{"compound": "t-phase Hf0.5Zr0.5O2 (space group P42/nmc) with 6.25 cation% Ge and 6.25 cation% Ce", "system": "fully relaxed, single Hf14Zr14Ge2Ce2O64 SQS", "method": "r2SCAN+rVV10", "remark": "not checked against measurements", "shortest cell edge in the pseudocubic setting [Å]": 5.083, "intermediate pseudocubic lattice constant [Å]": 5.115, "longest pseudocubic axis [Å]": 5.133}
{"compound": "Si", "space_group": "Fd-3m", "system": "interstitial Al at the perfect screw dislocation, Burgers vector 1/2⟨110⟩, line along ⟨110⟩, core structure: glide set, reconstructed with a double period, one defect per 15.4 Å of line", "method": "DFT (r2SCAN)", "remark": "not checked against measurements", "0/-1 charge-state transition energy at the dislocation core, referenced to the bulk valence band edge [eV]": 0.41}
{"compound": "clean Ir(111)", "system": "band of the bend of CH bonded to two C and Pt (the 4th highest in wavenumber of 4 such; one mode per cell) at the reacting site after the step Pt(MeCp)Me3 → C9H15Pt* + H* (Pt(MeCp)Me3 dissociates at a C-H bond of the ring's methyl), simulation cell of 1.0 nm²", "method": "r2SCAN+rVV10", "remark": "not checked against measurements; the product may have lower forms", "surface-normal component of the infrared intensity per cell [km/mol]": 5.0}
{"compound": "clean Cu(111)", "system": "C atom (bonded to 3 H and C; one of 3 alike) of intact adsorbed tBuNH2, coverage 1.14 × 10¹⁴ cm⁻²", "method": "r2SCAN+rVV10", "shortest C–H bond length [Å]": 1.09, "largest bonded C–H distance [Å]": 1.10, "d(C–C) [Å]": 1.52, "vertical distance above the highest heavy atom of the adsorbate-free surface [Å]": 3.2}
{"compound": "zircon-type ZrSiO4", "system": "oxygen-site vacancy, spin magnetic moments of 1 and 0 μB in charge states +1 and 0, respectively", "method": "hybrid DFT (HSE06)", "remark": "one charge is never the lowest (negative U); such values missed their lab check", "reorganization energy in charge state +1, from the optimized geometry of charge state 0 [eV]": 1.39, "Huang–Rhys S of the final charge state +1 after a vertical transition at the geometry of charge state 0": 33, "effective phonon energy ħΩ in charge state +1, along the +1/0 configuration coordinate [meV]": 37, "reorganization energy in charge state 0, from the optimized geometry of charge state +1 [eV]": 1.37, "Huang–Rhys S of the final charge state 0 after a vertical transition at the geometry of charge state +1": 31, "effective phonon energy ħΩ in charge state 0, along the +1/0 configuration coordinate [meV]": 39}
{"compound": "HfN", "space_group": "Fm-3m", "system": "Sn migration by the interstitial mechanism", "method": "DFT (r2SCAN)", "remark": "not checked against measurements", "barrier to long-range 3D migration [eV]": 3.20, "solution energy at the highest saddle point, relative to bulk Sn [eV]": 16.36, "true interstitial energy above the ground-state configuration on a host lattice site [eV]": 2.82, "migration barrier for purely interstitial diffusion, without occupying a host lattice site [eV]": 0.52}
{"compound": "amorphous ternary oxide containing gallium and zinc in a mole ratio of 5 to 1", "system": "O atom (neighbours Ga at 1.89 Å (which has 4 O), Ga at 1.90 Å (4 O), Ga at 1.96 Å (4 O)), defect-free, melt-quenched sample 4, broadened by 1 eV, energy scale aligned to the experimental peak of ZnO", "method": "r2SCAN with a full core hole", "remark": "not checked against measurements; a learned potential made the glass", "σ_peak (O K-edge absorption, 1st of 2 peaks) [Mb]": 1.45, "cross section at the 2nd of 2 maxima in the O K-edge NEXAFS [Mb]": 0.67}
{"compound": "amorphous ternary oxide containing indium and zinc in a mole ratio of 1 to 1", "system": "O atom (bonded to 3 In and 1 Zn at 2.05 to 2.40 Å), sample 5, generated by quenching, no defect introduced", "method": "LAK on r2SCAN geometries", "remark": "such values missed their lab check; a learned potential made the glass", "C_Q (e²qQ/h) of ¹⁷O [MHz]": 3.54}
{"compound": "α-Al2O3", "space_group": "R-3c", "system": "C on Al's site next to a vacancy of Al, charge +1, spin 3/2, about C1 symmetry, nucleus: O with 3 Al at 1.87 to 1.94 Å, 9.38 Å from the atom with the most spin, mean of 2 alike", "method": "hybrid DFT (HSE06)", "remark": "a state with opposed spins is lower; the ground state is unsure", "¹⁷O HFC principal value Aii (lowest in magnitude) [MHz]": 24.0, "oxygen-17 hyperfine interaction tensor eigenvalue with the middle absolute value [MHz]": 24.1, "largest-magnitude principal value of the ¹⁷O hyperfine tensor [MHz]": -97.0, "core contribution to the ¹⁷O Fermi contact term [MHz]": 33.8}
{"compound": "Al vacancy close to the Al0.25Ga0.75N(0001)/Al2O3 interface", "system": "in Al0.25Ga0.75N, 3.4 Å from interface 1 (Al0.25Ga0.75N (0001), Ga face, against Al2O3), 4 N neighbours", "method": "HISS", "remark": "one site in one model; the defect moves or rebonds away from this site; the same calculation in HSE06 missed its lab check", "effective electron correlation energy, U_eff, of the defect in charge state +3 [eV]": 0.31}
{"compound": "solid Fe(tmeda)(C6H14N3)2 (C6H14N3 has SMILES CC[N-]N=NC(C)(C)C)", "system": "molecular crystal, space group Pna21, 4 formula units per primitive cell, an ordered model of a disordered crystal", "method": "rev-vdW-DF2", "mean Fe-N bond length [Å]": 2.186, "shortest intermolecular d(H···H) [Å]": 2.13, "shortest C···H contact between neighbouring molecules [Å]": 2.81, "shortest intermolecular d(C···C) [Å]": 3.56}
{"compound": "Nb2N", "space_group": "P-31m", "system": "V migration by the vacancy mechanism, on Nb's site, paired with a vacancy of Nb", "method": "DFT (r2SCAN)", "remark": "this method missed its lab check", "activation energy of diffusion at a fixed vacancy concentration [eV]": 2.83}
{"compound": "clean Ru(0001)", "system": "intact adsorbed Cr(CO)6, coverage 0.99 × 10¹⁴ cm⁻²", "method": "r2SCAN on r2SCAN+rVV10 geometries", "remark": "at best metastable, as a reacted form is lower", "Φ (with adsorbate) [eV]": 5.22}
{"compound": "OH-terminated α-cristobalite SiO2(101) with 4.9 single Si-OH groups per nm²", "system": "band of the O-H stretch of hydrogen-bonded OH bonded to Si (mixed with the O-H stretch of hydrogen-bonded OH bonded to Ge; the lower in wavenumber of 2 such; one mode per cell) at the reacting site before the step Ge-O-H* + Hf(NMe2)4 → Ge-O-Hf(NMe2)3* + HNMe2 (earlier: GeCl4 binds at O-H and loses Cl as HCl, then H2O replaces the grafted group's Cl with OH, releasing HCl (three times)), simulation cell of 1.6 nm²", "method": "DFT-PBEsol", "remark": "not checked against measurements; rough, from few k-points", "total in-plane IR intensity per cell (both components added) [km/mol]": 1600}
{"compound": "amorphous ternary oxide containing gallium and zinc in a mole ratio of 1 to 2", "system": "O atom (bonded to 4 Zn; 3.17 Å from the defect) at an O vacancy (charge +2; the missing O was bonded to 1 Ga and 3 Zn; nearest metals Zn at 2.1 Å, Zn at 2.3 Å, Zn at 2.5 Å, Ga at 3.1 Å and Zn at 3.3 Å)", "method": "LAK on r2SCAN geometries", "remark": "such values missed their lab check; a learned potential made the glass; includes a lasting rearrangement of the glass", "C_Q (e²qQ/h) of ¹⁷O [MHz]": 1.11}
{"compound": "gaseous Ru(CO)4(PH3)⁻", "system": "doublet, in loosely held pieces, anion of: tetracarbonyl(phosphine)ruthenium", "method": "ωB97X-D3(BJ)", "minimum Ru-C distance [Å]": 1.888, "Ru–P interatomic distance [Å]": 4.179}
{"compound": "gaseous AsH(OiPr)2", "system": "name: diisopropoxyarsine", "method": "ωB97M-V//ωB97X-D3(BJ)", "As 4p character of the orbital vacated on vertical ionization [%]": 36, "O 2p character of the orbital vacated on vertical ionization [%]": 34, "As 4s character of the orbital vacated on vertical ionization [%]": 12, "H 1s character of the orbital vacated on vertical ionization [%]": 10, "root-mean-square (RMS) radius of the orbital from which the electron is removed in vertical ionization [Å]": 1.8}
{"compound": "bare AlN(10-10)", "system": "F atom (bonded to C, and to Al of the surface; F-C 1.50 Å, F-surface Al 1.95 Å) of intact adsorbed hexafluoroacetylacetone (enol), coverage 1.08 per nm²", "method": "PBEsol ΔSCF on r2SCAN+rVV10 geometries", "remark": "its lab check passed, but had no case like this; at best metastable, as a reacted form is lower", "F 1s core ionization energy (relative to the vacuum level of the surface with no adsorbate, calibrated using one experimental peak) [eV]": 692.74}
{"compound": "the reaction SiF2I2* → SiF2I* + I* on Ni/Si-terminated NiSi(010) (axes b < a < c)", "method": "harmonic transition-state theory on RPBE//rev-vdW-DF2", "log10 of the reverse rate constant in s⁻¹ at 300 °C, per site at unit coverages": -0.4, "log10 of the reaction probability per gas-surface collision at 300 °C": -9.8}
{"compound": "AlSb", "space_group": "F-43m", "system": "cleavage on the (100) plane, cut between atomic planes 1.54 Å apart, with Al outermost on one side and Sb on the other", "method": "DFT (r2SCAN)", "traction at a rigid opening displacement of 1.4 Å [GPa]": 13.0, "traction at a rigid opening displacement of 1.9 Å [GPa]": 6.80, "traction at a rigid opening displacement of 2.6 Å [GPa]": 2.51, "traction at a rigid opening displacement of 3.6 Å [GPa]": 0.71}
{"compound": "the aqueous cleavage of the Si-O bond of Si(CH2CH2CF3)(CH3)2-OSiH3 (a cluster model of a silylated oxide or low-k film) by water", "system": "3 further explicit waters, in pure water, associative path", "method": "ωB97M-V/C-PCM//B3LYP-D4", "remark": "this method missed its lab check", "overall free-energy barrier ΔG‡ (25 °C, largest climb from the reactants or any earlier minimum) [kJ mol⁻¹]": 149.0, "log10 k (Eyring, per bond, k in s⁻¹, 25 °C, pure water)": -13.3}
{"compound": "amorphous Si2N2O with surface densities of 1.7 NH2, 3.4 OH and 3.4 NH per nm²", "system": "surface N atom (bonded to 2 Si, and to C of the adsorbate; 2.7 Å below the adsorbate-free surface's top heavy atom) beside reacted CF2 (inserted into a surface Si-N bond), coverage 0.85 × 10¹⁴ cm⁻²", "method": "PBEsol ΔSCF on r2SCAN+rVV10 geometries", "remark": "its lab check passed, but had no case like this; one small patch, and a learned potential made the glass; the surface is metastable, as it has a lower form; other products may be lower", "N 1s core ionization energy (relative to the vacuum level of the surface with no adsorbate, calibrated using one experimental peak) [eV]": 403.23, "binding energy offset of the nitrogen 1s photoemission peak from the substrate's own peak [eV]": 0.94}
{"compound": "Ir-Al compound IrAl3", "space_group": "No. 194", "system": "Na3As structure, sheared on the (0001) plane in the [-12-10] direction, all other stresses zero", "method": "DFT (r2SCAN)", "initial shear modulus [GPa]": 59}
{"compound": "metal-insulator-metal stack (amorphous SiO2, TiN(001) electrodes, O excess of 1.7 atoms/nm²)", "system": "O atom (bonded to 2 Si at 1.64 to 1.75 Å and 1 Ti at 2.18 Å; 3.3 Å from the defect's centre; 2.1 Å into the amorphous SiO2 from the electrode's outer plane) at F on O's site (2.0 Å into the amorphous SiO2 from the electrode's outer plane) in a stack", "method": "LAK ΔSCF on r2SCAN geometries", "remark": "atoms' shifts narrowly missed their lab check; one small model of the interface", "O 1s core-level shift relative to the same atom in the defect-free structure [eV]": -0.84}